DFT results

With DFT (LDA), we obtain for P42/nmc tetragonal Hf₀.₅Zr₀.₅O₂, Sr on 3.12% of cation sites, compensating O vacancies on 1.56% of O sites (on a (001) polar-phase template at +1% epitaxial strain, in its own energetically favored orientation, one Zr₁₆Hf₁₅SrO₆₃ quasirandom configuration) (remark: the same calculation in r2SCAN+rVV10 missed its lab check; the tetragonal cell is distorted, and is tetragonal only on average) an average low-frequency dielectric constant at constant strain of 32.4, a static relative permittivity perpendicular to the film plane, strain held fixed, 4-fold axis lying in the plane of 42.1, a smallest principal component of the clamped static dielectric tensor of 19.8, an intermediate principal clamped static permittivity ε^S of 34.8 and a highest principal static relative permittivity at constant strain of 42.5.
With RPBE//rev-vdW-DF2, we obtain for the reaction (Cp)* → cyclo[CCHCHCHCH]* + H* on Al/Ir-terminated IrAl(110) an activation energy from the adsorbed reactant of 0.85 eV.
Calculations on an O atom (bonded to 2 In and 2 Ga; 3.96 Å from the defect) at interstitial H (charge -1; as a hydroxyl; nearest metals Ga at 2.5 Å, Ga at 2.6 Å, Zn at 2.6 Å, In at 2.7 Å and Ga at 2.8 Å) in a-InGaZnO₄ obtained at a quenching rate of 270 K ps⁻¹ with DFT-r2SCAN (remark: such values missed their lab check; a learned potential made the glass; it may ionize in a larger cell; metals trap two of the electrons, and in HSE06 such forms are almost never as stable as charge +1; includes a lasting rearrangement of the glass) yield a C_Q(¹⁷O) of 5.38 MHz and an electric field gradient asymmetry parameter of 0.66.
Calculations on an O atom (bonded to 1 Ga and 3 Zn at 1.86 to 2.14 Å) in a-GaZnO (Ga:Zn = 5:1) (pristine, quenched model 2) with LAK on r²SCAN geometries (remark: such values missed their lab check; a learned potential made the glass) yield a C_Q(¹⁷O) of 2.33 MHz.
With LC-ωPBE-D3(BJ)/SMD//B3LYP-D4, we obtain for the aqueous cleavage of the Si-N bond of SiF2-NH in the ring SiF2NH(SiH2NH)2 (a cluster model of silicon nitride) by F⁻ (plus 3 explicit H2O, etchant conc. 1 M, proceeding associatively on a path other than the lowest found) (remark: this method missed its lab check; ωB97M-V's Si-N barriers are far below those from measured etch rates) a largest free energy barrier at 25 °C measured from the reactants or any preceding minimum of 76.5 kJ mol⁻¹.
Calculations on Ta at the (210)[001] Σ5 STGB of bcc Mo (1.13 solutes per nm² of boundary) with DFT-r2SCAN (remark: this method missed its lab check) yield a lowest segregation energy E_seg,min with respect to the most stable solute site in bulk Mo (negative if bound) of -0.13 eV.
With HSE06 ΔSCF on r²SCAN+rVV10 geometries, we obtain for a Sn atom (in C4H14N3Sn; bonded to 3 N, and to O of the surface) of the adsorbed product of the step O-Sn(NMe2)3* + NH3 → O-Sn(NH2)(NMe2)2* + HNMe2 (earlier: Sn(NMe2)4 binds at O-H and loses NMe2 as HNMe2) on (101)-oriented α-cristobalite SiO₂ with a single-silanol surface concentration of 4.9 × 10¹⁴ cm⁻² (surface coverage 0.61 nm⁻²) (remark: its lab check passed, but had no case like this; its calibration, in a metal, may not carry over; the product may have lower forms) a Sn 3d5/2 core-electron binding energy (CEBE) from the adsorbate-free substrate's vacuum level on a scale anchored to one measured line of 492.84 eV.
With RPBE on rescaled PBEsol geometries, we obtain for the (301) surface of rhodium [#225] (vicinal to (100), no surface reconstruction) (remark: not checked against measurements) a surface energy σ of 2.3 J m⁻².